Computed values

Th4TiGe4MoN14 (P-4), (100) surface
functional: DFT (r2SCAN)
surface energy: 1.90 J/m2

rhombohedral AlF3, temperature: 300
functional: Boltzmann equation in PET-MAD, on a structure that the potential relaxed and DFT didn't
MLIP-BTE ⟨κ_lat⟩ at 300 K: 19.34 W/mK
phonon thermal conductivity in the direction of highest conductivity at 300 K from Boltzmann transport calculations with an ML potential: 23.76 W/mK
lowest directional lattice thermal conductivity at 300 K from the Boltzmann transport equation with a machine-learning interatomic potential: 17.13 W/mK
MLIP-based Boltzmann-transport lattice thermal conductivity anisotropy (highest/lowest direction) at 300 K: 1.39
average isotopically pure lattice thermal conductivity at 300 K (BTE, machine-learning potential): 19.34 W/mK
MLIP-predicted mean relative line width of the phonon modes at 300 K from the Peierls-Boltzmann equation: 1.10 %
experimental value: AlF3 (phase not stated): thermal conductivity = 0.31 W/(m K) (cross-plane, 0.194-0.544 um film on sapphire)